Simulation summary

Task: estimate the PET-OMat-S (machine-learned potential) result for Ti2S3O (space group No. 38) (uniaxial [010] strain of +0.8%).
Answer: energy relative to the unstrained cell 0.669 meV/atom and uniaxial stress, positive in tension 1.521 GPa

Task: estimate the MACE-MPA-0 (machine-learned potential) result for ScZrGa2 (space group No. 47) (under biaxial strain of -1% in the (001) plane).
Answer: energy relative to the unstrained cell 1.976 meV/atom and mean in-plane stress, positive in tension -1.665 GPa

Q: What does GGA-PBEsol give for Cu3TaSe3S (space group No. 160) (under biaxial strain of +0.5% in the (11-20) plane)?
A: The energy relative to the unstrained cell is 0.188 meV/atom and the mean in-plane stress, positive in tension is 0.398 GPa.

Task: estimate the MACE-MPA-0 (machine-learned potential) result for ordered NbAs0.25P0.75 (space group No. 8) (under biaxial strain of +1% in the (001) plane).
Answer: energy relative to the unstrained cell 3.229 meV/atom and mean in-plane stress, positive in tension 3.168 GPa

Q: What does GGA-PBE give for ordered Cs0.5K0.5Cl0.5I0.5 (space group No. 160) (under +3.38% shear between [1-100] and [0001])?
A: The energy relative to the unstrained cell is 1.349 meV/atom and the shear stress is 0.288 GPa.

Q: What does PET-OMAD-S (machine-learned potential) give for SnSb2Te4 (space group No. 119) (uniaxial [001] strain of -2%)?
A: The energy relative to the unstrained cell is 4.264 meV/atom and the uniaxial stress, positive in tension is -2.192 GPa.

Q: What does r²SCAN+D3(BJ)-ATM give for a sheet of NaNbCl6 (+3% biaxial strain in its plane)?
A: The energy relative to the unstrained cell is 2.753 meV/atom and the mean in-plane stress, positive in tension is 0.490 N/m.

Task: estimate the GGA-PBEsol result for LaAgTi2O6 (space group No. 123) (under biaxial strain of +2.4% in the (001) plane).
Answer: energy relative to the unstrained cell 12.59 meV/atom and mean in-plane stress, positive in tension 7.316 GPa

Task: estimate the PET-OMat-S (machine-learned potential) result for ScTaO4 (space group I-4m2) (-1.5% uniaxial strain along [100]).
Answer: energy relative to the unstrained cell 2.860 meV/atom and uniaxial stress, positive in tension -4.434 GPa

Task: estimate the RPBE result for wurtzite MgTe (space group No. 186) (under biaxial strain of +3% in the (10-10) plane).
Answer: energy relative to the unstrained cell 9.646 meV/atom and mean in-plane stress, positive in tension 1.499 GPa

Q: What does DFT-LDA give for B2NP (space group No. 156) (uniaxial [1-100] strain of +1%)?
A: The energy relative to the unstrained cell is 1.212 meV/atom and the uniaxial stress, positive in tension is 4.439 GPa.

Q: What does CHGNet 0.3.0 (machine-learned potential) give for PtNiSi2 (space group Pmc21) (+2.4% uniaxial strain along [010])?
A: The energy relative to the unstrained cell is 0.964 meV/atom and the uniaxial stress, positive in tension is 0.772 GPa.